DFT results

monoclinic Hf5ZrS8 (Cm, No. 8) / r²SCAN / magnetization M: 0.0 Bohr magnetons per atom
Li2CuO2 (Immm), (100) surface / r2SCAN+U+rVV10 / specific surface energy: 0.8 J m⁻²
trigonal MgZnSeS (P3m1, No. 156), magnesium-site copper (CuMg) / r2SCAN, against HSE06's band edges / min(E_T − E_V, E_C − E_T) for the deepest defect level: 1.54 eV / Cu acceptor transition level relative to the VBM: 1.54 eV
orthorhombic Ta9W6TlIn2 (Pmmn, No. 59) / r²SCAN / heat of formation: 0.0 eV/atom